Computed values

Task: estimate the r2SCAN+SOC result for Ga₃BN₄ [Cm].
Answer: spin splitting of the valence band 0.00 meV and spin-splitting energy ΔE (CB) 0.00 meV

Q: What does r2SCAN+SOC give for Ag₂Bi₂O₂SeS [P4mm]?
A: The spin splitting of the valence band is 73 meV, the spin-splitting energy ΔE (CB) is 0.00 meV and the CB spin-splitting coefficient α is 0.14 eV Å.

Task: estimate the r2SCAN+SOC result for SiO₂ (silica) [P1̄].
Answer: spin splitting of the valence band 0.00 meV, linear-in-k valence-band spin-splitting parameter 0.00 eV Å, spin-splitting energy ΔE (CB) 0.00 meV and CB spin-splitting coefficient α 0.00 eV Å

Task: estimate the r2SCAN+SOC result for Fr₂NaSbBr₆ [Fm3̄m].
Answer: spin splitting of the valence band 0.00 meV, linear-in-k valence-band spin-splitting parameter 0.00 eV Å, spin-splitting energy ΔE (CB) 0.00 meV and CB spin-splitting coefficient α 0.00 eV Å

Q: What does r2SCAN+SOC give for Cs₂PtBr₄ [P4/mmm]?
A: The spin splitting of the valence band is 0.00 meV, the linear-in-k valence-band spin-splitting parameter is 0.00 eV Å, the spin-splitting energy ΔE (CB) is 0.00 meV and the CB spin-splitting coefficient α is 0.00 eV Å.

Q: What does r2SCAN+SOC give for KPaO₂S [P4mm]?
A: The spin splitting of the valence band is 0.00 meV and the spin-splitting energy ΔE (CB) is 0.00 meV.

Q: What does r2SCAN+SOC give for Sr5Si2N6 [C2/c]?
A: The spin splitting of the valence band is 0.00 meV, the linear-in-k valence-band spin-splitting parameter is 0.00 eV Å, the spin-splitting energy ΔE (CB) is 0.00 meV and the CB spin-splitting coefficient α is 0.00 eV Å.

Q: What does r2SCAN+SOC give for MgCN2 [P63/mmc]?
A: The spin splitting of the valence band is 0.00 meV, the linear-in-k valence-band spin-splitting parameter is 0.00 eV Å, the spin-splitting energy ΔE (CB) is 0.00 meV and the CB spin-splitting coefficient α is 0.00 eV Å.

Q: What does r2SCAN+SOC give for AsOBr [C2]?
A: The spin splitting of the valence band is 12 meV, the linear-in-k valence-band spin-splitting parameter is 0.11 eV Å, the spin-splitting energy ΔE (CB) is 10 meV and the CB spin-splitting coefficient α is 0.14 eV Å.

Q: What does r2SCAN+SOC give for CdScInCl₆ [P312]?
A: The spin splitting of the valence band is 0.00 meV and the spin-splitting energy ΔE (CB) is 0.00 meV.

Task: estimate the r2SCAN+SOC result for K₂BaCdAs₂ [Pmc2₁].
Answer: spin splitting of the valence band 50 meV, linear-in-k valence-band spin-splitting parameter 0.60 eV Å, spin-splitting energy ΔE (CB) 0.00 meV and CB spin-splitting coefficient α 0.13 eV Å

Task: estimate the r2SCAN+SOC result for Na₂CaZn₂Se₄ [C2/m].
Answer: spin splitting of the valence band 0.00 meV, linear-in-k valence-band spin-splitting parameter 0.00 eV Å, spin-splitting energy ΔE (CB) 0.00 meV and CB spin-splitting coefficient α 0.00 eV Å